formula  symmetry  system  theory  remark  result
MgLa2Y  P4mm, no. 99  (110) face, thickness t = 7.8 Å  HISS  -  work function 3.00 eV
Mn2Ni4Au2N  I4/mmm, no. 139  -  optB88-vdW  not the ground state  net magnetic moment 0.91 μB/atom
Zr2CoS4  Cm, no. 8  substitutional phosphorus on the sulfur site (site 4 of 4), 12.5% P substitution  DFT-r2SCAN  -  lattice constant a 13.38 Å; lattice constant b 3.690 Å; lattice constant c 6.334 Å; mean distance from the doped site to its nearest neighbour 2.278 Å; change in volume per atom 2.858 %
Ba2O  P4/nmm, no. 129  (100) face, thickness t = 12.6 Å  DFT (LDA)  -  density of states within about 0.2 eV of the Fermi level 0.972 states/eV per atom